- Mg2Ni4AsP3 (Amm2, no. 38): r²SCAN K0 133 GPa
- Ru4AlGa3 (Im-3m, no. 229): LDA K0 245 GPa
- CaMgAu2Si (I-4m2, no. 119): MACE-MPA-0 (machine-learned potential) K0 66 GPa
- LaInAl3 (I4mm, no. 107): HSE06 K0 68 GPa
- Ti2Ni5Pd (I4/mmm, no. 139): PET-OMat-S (machine-learned potential) K0 190 GPa
- AlGa3Te6 (P1, no. 1): PET-OMAD-S (machine-learned potential) K0 27 GPa
- ZnTi2Mo (P4/mmm): PBEsol K0 144 GPa
- BaSr3ZnAu (Pmm2, no. 25): PBEsol K0 22 GPa